With PET-MAD-S 1.6+D3(BJ) (machine-learned potential), we obtain for a neutral zinc monovacancy (site 3 of 3) in Zn$_{3}$Hg$_{2}$MgTe$_{6}$ (space group P3m1) (48-atom supercell, referenced to the pure elements) a formation energy of 2.2 eV.